Calculated properties

PBEsol gives Pr2Y3Pt2Bi (space group No. 121) (remark: 4f moments left out) a net spin moment of 0.0 μ_B/atom.

r²SCAN gives NaRh2Sn2 (space group P4/mbm) a net spin moment of 0.0 μ_B/atom.

r²SCAN predicts that Ni3TeO6 (space group Ia-3) has a net spin moment of 0.0 μ_B/atom.

r2SCAN+rVV10 gives Ca3YF9 (space group No. 221) a net spin moment of 0.0 μ_B/atom.

r2SCAN+rVV10 predicts that ZnSb2F8 (space group No. 12) has a net spin moment of 0.0 μ_B/atom.

r2SCAN+rVV10 predicts that bismuth sulfide (space group No. 186) has a net spin moment of 0.0 μ_B/atom.

r²SCAN gives Ga2SnO4 (space group Ama2) a net spin moment of 0.0 μ_B/atom.

r²SCAN gives Li4NBr (space group P4/mmm) a net spin moment of 0.0 μ_B/atom.

r²SCAN gives Zr2TaSi (space group No. 86) a net spin moment of 0.0 μ_B/atom.

PBE0 predicts that Hf2GeO6 (space group No. 15) has a net spin moment of 0.0 μ_B/atom.

r²SCAN predicts that Ba2CaH6 (space group No. 64) has a net spin moment of 0.0 μ_B/atom.

PBEsol gives Sc15Ru8OsPt7Si (space group Cm) a net spin moment of 0.0 μ_B/atom.

rev-vdW-DF2 predicts that hafnium triselenide (space group No. 11) has a net spin moment of 0.0 μ_B/atom.

r²SCAN gives kesterite silver zinc tin sulfide a net spin moment of 0.0 μ_B/atom.

r²SCAN gives TaIrAs (space group No. 62) a net spin moment of 0.0 μ_B/atom.

r²SCAN gives manganese silicon nitride (space group No. 33) a net spin moment of 0.0 μ_B/atom.

r²SCAN gives Hf5As2N4 (space group No. 166) a net spin moment of 0.0 μ_B/atom.

r²SCAN gives TiTaAuN (space group R-3m) a net spin moment of 0.0 μ_B/atom.

r2SCANh gives CuSb31O48 (space group P1) a net spin moment of 0.0 μ_B/atom.

r²SCAN gives Ti3ZnC (space group No. 221) a net spin moment of 0.0 μ_B/atom.

r²SCAN predicts that Ni2InPb2Bi4 (space group No. 31) has a net spin moment of 0.0 μ_B/atom.

r²SCAN gives NaRh2O4 (space group Pmmn) a net spin moment of 0.0 μ_B/atom.

r²SCAN gives Li2Ca2Sn2Te5 (space group P-3m1) a net spin moment of 0.0 μ_B/atom.

r²SCAN predicts that K2MgAu9 (space group P-6m2) has a net spin moment of 0.0 μ_B/atom.

r²SCAN gives Ti3Ru6AlSi2 (space group Fddd) a net spin moment of 0.0 μ_B/atom.

r²SCAN predicts that RbAg3Au2 (space group P6/mmm) has a net spin moment of 0.0 μ_B/atom.

r2SCAN+rVV10 predicts that Ba6Sc2HfNbO12Br2 (space group P4mm) (remark: the magnetic order is undecided) has a net spin moment of 0.0 μ_B/atom.

r²SCAN gives Cs2AgGe3Sb (space group No. 198) a net spin moment of 0.0 μ_B/atom.

r²SCAN gives K2Sc6Se6S3 (space group No. 193) a net spin moment of 0.0 μ_B/atom.

r²SCAN gives Ti8Ga2C4Sb3 (space group R3m) (remark: the magnetic order is undecided) a net spin moment of 0.0 μ_B/atom.

r²SCAN predicts that Mo3ReC2 (space group No. 187) has a net spin moment of 0.0 μ_B/atom.

r²SCAN predicts that Zn5OF4 (space group No. 141) has a net spin moment of 0.0 μ_B/atom.